Simulation summary

monoclinic silver(II) oxide / r2SCAN + SOC (remark: The undoped crystal's own electrons and holes change the coefficient by 10 μV/K or more up to 10¹⁹ per cm³ at 300 K, up to 10²⁰ at 600 K and up to 10²¹ at 900 K, and the second set's often at heavier doping and lower temperature too. Those values, of which some even have their sign reversed, hang on the gap, and on giving electrons and holes the same relaxation time. r2SCAN usually makes a gap too narrow. HSE06 gives these bands a gap of 0.84 eV) / undoped σ/τ along the least conducting axis at 300 K 0.18 ×10¹⁸ per Ω m s / undoped σ/τ along the least conducting axis at 600 K 2.3 ×10¹⁸ per Ω m s / undoped σ/τ along the least conducting axis at 900 K 6.5 ×10¹⁸ per Ω m s
AlB2-type magnesium diboride in P6/mmm, no. 191 / HSE06 + SOC / ratio of electrical conductivity to relaxation time at 300 K without doping 1100 ×10¹⁸ per Ω m s / ratio of electrical conductivity to relaxation time at 600 K without doping 1100 ×10¹⁸ per Ω m s / ratio of electrical conductivity to relaxation time at 900 K without doping 1100 ×10¹⁸ per Ω m s